Crystal & Space group & Case & Method & Remark & Result \\
\hline
NbRh & Pmma & (011) single crystal, transport along [011̄], fully diffuse surface scattering (p = 0) & PBEsol + a Boltzmann size-effect model & not checked against measurements; its bulk resistivity comes from a calculation that missed its lab check; the lattice has imaginary phonons at 295 K in one or more functionals & electrical resistivity as a 5 nm thin film at 295 K 35.5 micro-ohm cm; electrical resistivity as a 10 nm thin film at 295 K 31.0 micro-ohm cm; electrical resistivity as a 20 nm thin film at 295 K 28.9 micro-ohm cm \\
the aqueous cleavage of the B-F bond of [B(OH)2F-F]⁻ by acid hydrolysis with H3O⁺ & - & 3 further explicit waters, etchant at 1 mol/L, dissociative path & ωB97M-V/SMD//B3LYP-D4 & this method missed its lab check & Gibbs free energy of activation ΔG‡ at 25 °C for the greatest climb from the reactants or any previously reached minimum 47.3 kJ/mol; log10 of the pseudo-first-order Eyring rate constant per bond in s⁻¹ at 25 °C and 1 mol/L etchant 4.5; log_10 of the per-bond second-order Eyring rate constant (M⁻¹ s⁻¹) at 25 °C in the dilute limit 4.7 \\